Simulation summary

## LiSr₃IrO₆ [C2/c], (001) slab, Sr-terminated, with O beneath, from the bulk band edges
HSE06 results
electron affinity: 1.39 eV

## ZrP2S6 [P42/m], (100) surface, ending in P over 2 S
r2SCAN results
outer atoms move out from slab middle (P): 0.00 Å

## BaCaMgAsP [Cmc2₁], O_As defect, Δμ at the growth limit of lowest defect ΔHf
r²SCAN+rVV10 with HSE06 band edges results
remark: further charges may be stable
formation energy with Fermi level at valence band top (charge +1): 1.18 eV
formation energy with Fermi level at valence band top (charge 0): 2.47 eV

## Cu₃InO₆ [Cmmm], v_Cu[0] defect, under Cu-rich growth conditions, 2a site at x = 0, y = 0, z = 0
r2SCAN results
unrelaxed formation energy: 5.68 eV
change of net moment: 1 μB

## ZrNi₄As₂ [P4₂/mnm]
r2SCAN results
formation energy: -0.57 eV/atom

## ZrTi [Amm2], (011) slab, Ti-terminated, with Zr beneath and, on the other side, Zr-terminated, with Ti beneath
r2SCAN results
mean surface energy: 1.92 J/m²
mean tensile surface stress averaged over directions: 1.6 N/m

## Zr₂SeS₃ [C2/m], (201) slab, S-terminated, with S, Zr, S and Zr beneath, from the bulk band edges
r²SCAN+rVV10 results
electron affinity: 5.68 eV

## A-type La₂O₃, Hᵢ-v_La
HSE06 results
remark: the host may rearrange around v_La–H_i(+1)
net spin moment (charge +1): 1 μB

## epsilon-Ag₂V₄O₁₁, Agᵢ defect, at the chemical potentials of the host's decomposition phases
r²SCAN with HSE06 band edges results
formation energy with Fermi level in mid gap: 0.22 eV

## YAlO3 [Pnma], interstitial O, in the growth that favours it most
r²SCAN with HSE06 band edges results
remark: further charges may be stable
formation energy with Fermi level at valence band top (charge +1): 2.74 eV
formation energy with Fermi level at valence band top (charge 0): 3.86 eV
formation energy with Fermi level at valence band top (charge -2): 11.61 eV

## C26H28CdN4O8 [P-1], (10-1) surface, ending in H (out of HO) over H (out of CH3), C, CH, C (out of CH), H (out of CH), C, CH2 (out of CH3), O, H, CH, O (out of HO) and CH4N
r²SCAN+rVV10 results
outer atoms move out from slab middle (H): -0.10 Å

## Y3ONS2 [C2/m], C on N's site
r²SCAN with HSE06 band edges results
transition level above valence band (0/-1): 1.86 eV
transition level below conduction band (0/-1): 1.38 eV